{"compound": "berlinite (AlPO4)", "space_group": "P3221", "system": "-4.5% uniaxial strain along [11-20]", "method": "DFT-PBEsol", "energy relative to the unstrained structure [meV/atom]": 5.111, "tension-positive uniaxial stress [GPa]": -2.418}
{"compound": "Zn₇S₄Se₃", "space_group": "#160", "system": "biaxial ε_∥ = +1.6%, (0001) plane", "method": "MACE-MPA-0 (machine-learned potential)", "volume [Å3/atom]": 22.2}
{"compound": "Ru2GeSi", "space_group": "P21/m", "method": "DFT-PBE", "remark": "doubtful: it includes the strain energy of another functional's geometry", "formation energy per atom [eV/atom]": -0.37}
{"compound": "RbYS2", "space_group": "R-3m", "system": "+2% biaxial strain in the (11-20) plane", "method": "DFT-r2SCAN", "remark": "without LO-TO splitting", "top zone-centre optical mode [cm^-1]": 268}